| compound | system | functional | remark | E_pot relative to the resting slab plus the isolated projectile [eV] |
|---|---|---|---|---|
| clean Si(100)-p(2×2) asymmetric-dimer surface after addition of 10.2 Cl/nm² | one impact of a neutral 25 eV Ar atom, incident along the normal, aimed at a point 0.1 Å from the highest atom, which is Cl, on a line that passes 0.10 Å from Cl 1.0 Å above the top and 1.68 Å from Si at the top, slab at 0 K, at the moment of the greatest force on the projectile | r2SCAN+rVV10 on r2SCAN geometries | not checked against measurements; one trajectory, not a mean | 12.49 |
| bare m-HfO₂(-111) surface | one impact of a neutral 25 eV Ar atom, incident along the normal, aimed at a point 0.1 Å from the middle of the widest gap between the top atoms, on a line that passes 0.30 Å from O 2.0 Å below the top and 1.78 Å from Hf 1.5 Å below the top, slab at 0 K, at the moment of the greatest force on the projectile | PBEsol on r2SCAN geometries | not checked against measurements; one trajectory, not a mean | 12.93 |
| bare (111) face of Pt | one impact of a neutral 4 eV Xe atom, incident axis tilted 45° from the surface normal, two top-layer Pt atoms 1.08 and 1.87 Å off axis, slab T = 0 K, at the time step of largest force on the projectile | r2SCAN+rVV10 on r2SCAN geometries | not checked against measurements; one trajectory, not a mean | 1.25 |
| bare (100) face of W | one impact of a neutral 15 eV He atom, incident along the normal, on a line that passes 1.08 Å from W at the top and 1.44 Å from W 1.5 Å below the top, slab at 0 K, at the moment of the greatest force on the projectile | RPBE on r2SCAN geometries | not checked against measurements; one trajectory, not a mean | 12.27 |